Calculations on AlB2-type B2Y with HSE12 yield a near-Fermi-level density of states (DOS, window half-width ≈ 0.2 eV) of 0.212 states/eV per atom and an average electron speed at the Fermi level of 7.941 10⁵ m/s.
Calculations on the hexagonal GaHf4N2Sn (11-20) surface (space group P-6m2) (6.4 Å film) with hybrid DFT (HSE06) yield a near-Fermi-level density of states (DOS, window half-width ≈ 0.2 eV) of 0.395 states/eV per atom.
With r2SCAN+rVV10, we obtain for NiPtBi2 (space group P-3m1) a near-Fermi-level density of states (DOS, window half-width ≈ 0.2 eV) of 0.526 states/eV per atom and an average electron speed at the Fermi level of 7.630 10⁵ m/s.
Calculations on the (110) surface of CoPtNi2Al4 (space group P4mm) (4.1 Å film) with DFT-PBEsol (remark: doubtful) yield a near-Fermi-level density of states (DOS, window half-width ≈ 0.2 eV) of 0.854 states/eV per atom and a DOS spin polarization near EF of -18.75 %.
With DFT (r2SCAN), we obtain for a slab model of the (110) surface of NSZr4 (about 8 Å thick ({100} on the underlying tetragonal axes), with O for the outermost S) a near-Fermi-level density of states (DOS, window half-width ≈ 0.2 eV) of 0.800 states/eV per atom.
With HSE12s+SOC, we obtain for the hexagonal PtSrZn (11-20) surface (space group P-6m2) (10.8 Å film) a near-Fermi-level density of states (DOS, window half-width ≈ 0.2 eV) of 0.364 states/eV per atom.
Calculations on the tetragonal Ga2Rh2Y (1 0 0) surface (space group P4/nmm) (8.4 Å film) with hybrid DFT (HSE06) yield a near-Fermi-level density of states (DOS, window half-width ≈ 0.2 eV) of 0.356 states/eV per atom.
Calculations on the tetragonal Ni4Rh (1 1 0) surface (space group I4/m) (4.0 Å film) with DFT (LDA) yield a near-Fermi-level density of states (DOS, window half-width ≈ 0.2 eV) of 2.168 states/eV per atom, a DOS spin polarization near EF of -58.63 % and a largest on-site spin moment of 0.830 μB.
Calculations on the trigonal Al2EuGe2 (11-20) surface (space group P-3m1) (6.3 Å film) with HSE12 yield a near-Fermi-level density of states (DOS, window half-width ≈ 0.2 eV) of 0.111 states/eV per atom, a DOS spin polarization near EF of 59.93 % and a largest on-site spin moment of 6.970 μB.
Calculations on the (101) surface of CaZr4Zn5 (space group P4/mmm) (6.6 Å film) with DFT (r2SCAN) yield a near-Fermi-level density of states (DOS, window half-width ≈ 0.2 eV) of 1.056 states/eV per atom.
Calculations on the tetragonal Ag4CoSc5 (1 0 1) surface (space group P4/mmm) (9.6 Å film) with DFT-PBEsol yield a near-Fermi-level density of states (DOS, window half-width ≈ 0.2 eV) of 1.075 states/eV per atom, a DOS spin polarization near EF of 0.78 % and a largest on-site spin moment of 0.213 μB.
Calculations on the monoclinic Au5Sb2Sn2 (0 1 0) surface (space group C2/m) (6.7 Å film) with DFT (r2SCAN) yield a near-Fermi-level density of states (DOS, window half-width ≈ 0.2 eV) of 0.463 states/eV per atom.
With rev-vdW-DF2, we obtain for the cubic Nb3Ti (1 1 0) surface (space group Fm-3m) (18.4 Å film) (remark: doubtful) a near-Fermi-level density of states (DOS, window half-width ≈ 0.2 eV) of 1.736 states/eV per atom.
Calculations on the tetragonal MoNNb (1 0 0) surface (space group P4/nmm) (6.1 Å film) with hybrid DFT (HSE06) yield a near-Fermi-level density of states (DOS, window half-width ≈ 0.2 eV) of 0.469 states/eV per atom.
Calculations on a slab model of the (10-10) surface of Al2In3Ti3 (about 13 Å thick (on the ordered crystal's own axes), with Sn for the outermost Al) with SOGGA yield a near-Fermi-level density of states (DOS, window half-width ≈ 0.2 eV) of 0.726 states/eV per atom.
Calculations on the tetragonal Co3Ti2Y (1 1 0) surface (space group P4/mmm) (6.3 Å film) with hybrid DFT (HSE06) (remark: doubtful) yield a near-Fermi-level density of states (DOS, window half-width ≈ 0.2 eV) of 0.678 states/eV per atom.
With DFT (r2SCAN), we obtain for the (11-20) surface of TaW3N4 (space group P-6m2) (4.3 Å film) a near-Fermi-level density of states (DOS, window half-width ≈ 0.2 eV) of 0.561 states/eV per atom.
With r2SCAN+rVV10, we obtain for the L12 Fe3Pt (3 1 1) surface (6.6 Å film) a near-Fermi-level density of states (DOS, window half-width ≈ 0.2 eV) of 0.824 states/eV per atom, a DOS spin polarization near EF of -67.46 % and a largest on-site spin moment of 3.276 μB.
With DFT (r2SCAN), we obtain for monoclinic Fe3Si4 (space group C2/m) a near-Fermi-level density of states (DOS, window half-width ≈ 0.2 eV) of 0.441 states/eV per atom, a DOS spin polarization near EF of -21.02 % and a largest on-site spin moment of 1.948 μB.
Calculations on the monoclinic RhRu5Ta6 (1 0 0) surface (space group C2/m) (6.2 Å film) with DFT (r2SCAN) yield a near-Fermi-level density of states (DOS, window half-width ≈ 0.2 eV) of 0.861 states/eV per atom.
With DFT-PBEsol, we obtain for the tetragonal Al2AuTi3 (1 1 0) surface (space group P4/mmm) (4.0 Å film) a near-Fermi-level density of states (DOS, window half-width ≈ 0.2 eV) of 1.833 states/eV per atom.
Calculations on the (110) surface of HfTiMoCu (space group P4mm) (9.1 Å film) with r2SCAN+SOC yield a near-Fermi-level density of states (DOS, window half-width ≈ 0.2 eV) of 0.885 states/eV per atom.
With DFT-PBEsol, we obtain for the Cu3Au-type Ir3Ta (3 1 1) surface (7.0 Å film) a near-Fermi-level density of states (DOS, window half-width ≈ 0.2 eV) of 0.949 states/eV per atom.
With DFT (r2SCAN), we obtain for the rhombohedral C4TiVZr2 (11-20) surface (space group R3m) (4.7 Å film) a near-Fermi-level density of states (DOS, window half-width ≈ 0.2 eV) of 0.366 states/eV per atom.